| Formula | Space group | System | Functional | m_e* [mₑ] |
|---|---|---|---|---|
| zinc indium selenide (ZnIn₂Se₄) | #39 | under biaxial strain of +2.4% in the (001) plane | SCAN | 0.14 |
| matlockite-type SrFCl | P4/nmm | +1.5% uniaxial strain along [100] | DFT-r2SCAN | 0.54 |
| Bi2OSBr2 | P-4m2 | - | rev-vdW-DF2 | 0.23 |
| K3Sb2Cl9 | P321 | +3% biaxial strain in the (0001) plane | DFT-r2SCAN | 0.96 |